Simulation summary

1. orthorhombic lutetium sesquitelluride (Lu2Te3) in Fddd, (001) surface plane, 12.6 Å film: r2SCAN meta-GGA surface energy 0.40 J/m2
2. ScPd2Cu in P4/mmm, Zn substituting for Cu, 1 in 8: r2SCAN+rVV10 density of states within about 0.4 eV of the Fermi level 0.422 states/eV per atom
3. ilmenite-type sodium manganese trichloride, neutral interstitial Cl, 30-atom cell, from the pure elements: DFT-LDA (remark: doubtful: it includes the strain energy of another functional's geometry) formation energy -0.53 eV
4. ZrIrSi, (100) film, about 13 Å thick, with Sn for the outermost Si: r2SCAN meta-GGA density of states within about 0.2 eV of the Fermi level 0.659 states/eV per atom
5. monoclinic CaIn3Bi2 in C2/c, (001) surface plane, 17.9 Å film: HSE06 hybrid DFT (remark: doubtful: the cells may differ in a second way, such as a distortion that only some of them made, so their differences needn't come from the stated change) density of states within about 0.2 eV of the Fermi level 0.371 states/eV per atom
6. tetragonal Pt2Pd9Ag in P4/mmm, neutral Pt vacancy, 24-atom cell: HSE06 hybrid DFT density of states within about 0.4 eV of the Fermi level 1.061 states/eV per atom
7. orthorhombic Mn2HfWO8 in Cmmm, (010) surface plane, 7.0 Å film: HSEsol (remark: not the ground state) magnetic moment 0.67 μB/atom
8. Zr4NbCN4 in Cm, neutral N interstitial, 30-atom cell: r2SCAN meta-GGA density of states within about 0.4 eV of the Fermi level 0.302 states/eV per atom
9. monoclinic ordered Zr0.5Ti0.5N in C2, W-for-Ti substitution (site 2 of 3), 1 in 8: BEEF-vdW density of states within about 0.4 eV of the Fermi level 0.400 states/eV per atom
10. rhombohedral ordered Cd0.25Zn0.75Te in R3m, neutral antisite Cd on the Te sublattice (site 4 of 4), 32-atom cell, from the pure elements: HSE06 hybrid DFT (remark: doubtful: it includes the strain energy of another functional's geometry) formation energy 3.74 eV
11. rhombohedral TaNbVC2 in R3m: r2SCAN meta-GGA density of states within about 0.4 eV of the Fermi level 0.460 states/eV per atom
12. triclinic Ba3Ag8Ga3 in P-1, La-for-Ba substitution (17-fold site), 1 in 6: MS-PBEl (remark: doubtful: it includes the strain energy of another functional's geometry) substitution energy -0.72 eV
13. ZrAl2Si in I4/mmm, (100) surface, 5.7 Å film: r2SCAN meta-GGA work function 4.54 eV
14. triclinic Cs2MnSnTe4 in P-1, Fe-for-Mn substitution, 1 in 4: PBE0 computed widest gap near the Fermi level 2.292 eV, computed gap between filled and empty levels 2.292 eV, net spin moment of the cell 19 μB, largest spin moment on one atom 4.466 μB
15. V2In in I4/mmm, (100) surface, 4.7 Å film: HSE06 hybrid DFT computed band gap 0.00 eV
16. HfMo2O8 in Pmn21: HSE06 hybrid DFT computed band gap 4.61 eV